Calculated properties

gaseous AlF3(C2H4), name: (ethylene)trifluoroaluminium; G0W0@ωB97X-D3(BJ)//ωB97X-D3(BJ) (remark: not checked against measurements); electron binding energy of occupied level 8, numbered downward from the highest with degenerate levels taken together: 16.0 eV; electron binding energy of occupied level 9, numbered downward from the highest with degenerate levels taken together: 16.7 eV; electron binding energy of occupied level 10, numbered downward from the highest with degenerate levels taken together: 17.3 eV; electron binding energy of occupied level 11, numbered downward from the highest with degenerate levels taken together: 18.2 eV; electron binding energy of occupied level 12, numbered downward from the highest with degenerate levels taken together: 21.4 eV; electron binding energy of occupied level 13, numbered downward from the highest with degenerate levels taken together: 26.6 eV
gaseous SbI3, name: antimony triiodide; G0W0@ωB97X-D3(BJ)//ωB97X-D3(BJ) (remark: not checked against measurements); electron binding energy of occupied level 8, numbered downward from the highest with degenerate levels taken together: 22.4 eV
gaseous SbCl3(NMe3), name: trichloro(trimethylamine)antimony; G0W0@ωB97X-D3(BJ)//ωB97X-D3(BJ) (remark: not checked against measurements); electron binding energy of occupied level 8, numbered downward from the highest with degenerate levels taken together: 13.5 eV; electron binding energy of occupied level 9, numbered downward from the highest with degenerate levels taken together: 13.7 eV; electron binding energy of occupied level 10, numbered downward from the highest with degenerate levels taken together: 13.8 eV; electron binding energy of occupied level 11, numbered downward from the highest with degenerate levels taken together: 14.1 eV; electron binding energy of occupied level 12, numbered downward from the highest with degenerate levels taken together: 14.9 eV; electron binding energy of occupied level 13, numbered downward from the highest with degenerate levels taken together: 16.8 eV
gaseous TeH(NMe2), name: (dimethylamido)hydridotellurium; G0W0@ωB97X-D3(BJ)//ωB97X-D3(BJ) (remark: not checked against measurements); electron binding energy of occupied level 8, numbered downward from the highest with degenerate levels taken together: 15.8 eV; electron binding energy of occupied level 9, numbered downward from the highest with degenerate levels taken together: 19.0 eV; electron binding energy of occupied level 10, numbered downward from the highest with degenerate levels taken together: 21.1 eV; electron binding energy of occupied level 11, numbered downward from the highest with degenerate levels taken together: 23.1 eV; electron binding energy of occupied level 12, numbered downward from the highest with degenerate levels taken together: 27.9 eV
gaseous SnCl2(C2H4), name: dichloro(ethylene)tin; G0W0@ωB97X-D3(BJ)//ωB97X-D3(BJ) (remark: not checked against measurements); electron binding energy of occupied level 8, numbered downward from the highest with degenerate levels taken together: 15.6 eV; electron binding energy of occupied level 9, numbered downward from the highest with degenerate levels taken together: 15.8 eV; electron binding energy of occupied level 10, numbered downward from the highest with degenerate levels taken together: 17.3 eV; electron binding energy of occupied level 11, numbered downward from the highest with degenerate levels taken together: 20.5 eV; electron binding energy of occupied level 12, numbered downward from the highest with degenerate levels taken together: 23.8 eV; electron binding energy of occupied level 13, numbered downward from the highest with degenerate levels taken together: 24.4 eV
gaseous SbMe2(OSiMe3), name: dimethyl(trimethylsiloxo)antimony; G0W0@ωB97X-D3(BJ)//ωB97X-D3(BJ) (remark: not checked against measurements); electron binding energy of occupied level 8, numbered downward from the highest with degenerate levels taken together: 13.8 eV; electron binding energy of occupied level 9, numbered downward from the highest with degenerate levels taken together: 14.2 eV; electron binding energy of occupied level 10, numbered downward from the highest with degenerate levels taken together: 14.5 eV; electron binding energy of occupied level 11, numbered downward from the highest with degenerate levels taken together: 15.4 eV; electron binding energy of occupied level 12, numbered downward from the highest with degenerate levels taken together: 17.4 eV; electron binding energy of occupied level 13, numbered downward from the highest with degenerate levels taken together: 22.0 eV
gaseous SnClBr3, name: tribromochlorotin; G0W0@ωB97X-D3(BJ)//ωB97X-D3(BJ) (remark: not checked against measurements); electron binding energy of occupied level 8, numbered downward from the highest with degenerate levels taken together: 25.6 eV
gaseous AlF3(CO), name: carbonyltrifluoroaluminium; G0W0@ωB97X-D3(BJ)//ωB97X-D3(BJ) (remark: not checked against measurements); electron binding energy of occupied level 8, numbered downward from the highest with degenerate levels taken together: 36.3 eV; electron binding energy of occupied level 9, numbered downward from the highest with degenerate levels taken together: 38.0 eV
gaseous Al(CH2tBu)Cl2, name: dichloro(neopentyl)aluminium; G0W0@ωB97X-D3(BJ)//ωB97X-D3(BJ) (remark: not checked against measurements); electron binding energy of occupied level 8, numbered downward from the highest with degenerate levels taken together: 13.2 eV; electron binding energy of occupied level 9, numbered downward from the highest with degenerate levels taken together: 13.5 eV; electron binding energy of occupied level 10, numbered downward from the highest with degenerate levels taken together: 14.2 eV; electron binding energy of occupied level 11, numbered downward from the highest with degenerate levels taken together: 14.5 eV; electron binding energy of occupied level 12, numbered downward from the highest with degenerate levels taken together: 14.9 eV; electron binding energy of occupied level 13, numbered downward from the highest with degenerate levels taken together: 15.7 eV
gaseous ZnMe(SMe), name: (methanethiolato)(methyl)zinc; G0W0@ωB97X-D3(BJ)//ωB97X-D3(BJ) (remark: not checked against measurements); electron binding energy of occupied level 8, numbered downward from the highest with degenerate levels taken together: 16.8 eV; electron binding energy of occupied level 9, numbered downward from the highest with degenerate levels taken together: 17.1 eV; electron binding energy of occupied level 10, numbered downward from the highest with degenerate levels taken together: 20.0 eV; electron binding energy of occupied level 11, numbered downward from the highest with degenerate levels taken together: 22.1 eV; electron binding energy of occupied level 12, numbered downward from the highest with degenerate levels taken together: 23.8 eV
gaseous Ga(NH2)(NHtBu)2, name: amidobis(tert-butylamido)gallium; G0W0@ωB97X-D3(BJ)//ωB97X-D3(BJ) (remark: not checked against measurements); electron binding energy of occupied level 8, numbered downward from the highest with degenerate levels taken together: 13.0 eV; electron binding energy of occupied level 9, numbered downward from the highest with degenerate levels taken together: 13.2 eV; electron binding energy of occupied level 10, numbered downward from the highest with degenerate levels taken together: 13.7 eV; electron binding energy of occupied level 11, numbered downward from the highest with degenerate levels taken together: 13.8 eV; electron binding energy of occupied level 12, numbered downward from the highest with degenerate levels taken together: 14.1 eV; electron binding energy of occupied level 13, numbered downward from the highest with degenerate levels taken together: 14.6 eV
gaseous Pb(OH)4, name: tetrahydroxolead; G0W0@ωB97X-D3(BJ)//ωB97X-D3(BJ) (remark: not checked against measurements); electron binding energy of occupied level 8, numbered downward from the highest with degenerate levels taken together: 31.1 eV